First-principles data

[GeF2(OH)2(H2O)2] species in an aqueous medium, octahedral coordination, spin singlet by B3LYP-D4/C-PCM with no outer waters => d(Ge–F) 1.814 Å, r(Ge-OH) 1.814 Å, Ge–O distance to the aqua ligand 2.103 Å
reaction Ru(tmm)(CO)3* + O* → Ru(CO)3* + CH2C(CH2)CH2O* on Ru(10-15), tmm: trimethylenemethane by RPBE//rev-vdW-DF2 (remark: this method puts whole depositions too far uphill) => reaction energy at infinite separation of the adsorbed species 0.07 eV
Na2Au (I4/mcm), r2SCAN-optimized geometry by r2SCAN with spin–orbit coupling => Sharvin conductance per unit area through the (001) plane 0.668 ×10¹⁵ S/m², Sharvin conductance per unit area through the (100) plane 0.344 ×10¹⁵ S/m², Sharvin conductance per unit area through the (110) plane 0.305 ×10¹⁵ S/m², Sharvin conductance per unit area through the (101) plane 0.577 ×10¹⁵ S/m², Sharvin conductance per unit area through the (111) plane 0.530 ×10¹⁵ S/m²
L12 TiIr3 (Pm-3m) by DFT (PBEsol) (remark: not checked against measurements) => Sharvin conductance per unit area through the (001) plane 0.996 ×10¹⁵ S/m², Sharvin conductance per unit area through the (110) plane 0.963 ×10¹⁵ S/m², Sharvin conductance per unit area through the (111) plane 0.979 ×10¹⁵ S/m², ballistic conductance per area, mean over all planes 0.980 ×10¹⁵ S/m²
an isolated pair of neutral Kr and Ta atoms, lowest electronic state found, spin-unrestricted by scalar-relativistic PBE0 (remark: unlike r2SCAN's) => twice the total spin projection (2S_z) at 2.2 Å 3, twice the total spin projection (2S_z) at 2.4 Å 3
amorphous InGaZnO4 of low density (5.53 g/cm³), O atom (neighbours Ga at 1.90 Å (which has 4 O), Zn at 2.03 Å (4 O), Zn at 2.05 Å (4 O), Zn at 2.08 Å (4 O)), defect-free, quenched sample 3, 1 eV broadening, energy scale calibrated to ZnO's measured peak by r2SCAN with half a core hole (remark: such values missed their lab check; a learned potential made the glass) => O K-edge absorption threshold (taken at a cross-section of 0.25 Mb) 532.38 eV, center of gravity of the O K-edge absorption from 528 to 548 eV 538.90 eV, O K-edge XAS peak position (1st of 3 peaks) 534.7 eV, energy position of oxygen K-edge XANES peak 2 of 3 539.4 eV, O K-edge absorption peak energy (3rd of 3 peaks) 547.4 eV
LuIrGe (Pnma), at the r2SCAN equilibrium geometry, lattice constants ordered b < a < c by LAK => Sharvin conductance per unit area through the (111) plane 0.220 ×10¹⁵ S/m²
gas-phase ion-pair formation e⁻ + Nb(NtBu) → Nb⁻ + NtBu⁺ (rearranged) + e⁻ by ωB97M-V//ωB97X-D3(BJ) (remark: not checked against measurements; unsure, as CCSD(T) disagrees; an atom's spin-orbit lowering may be too small) => E_th (thermochemical, 0 K) 10.34 eV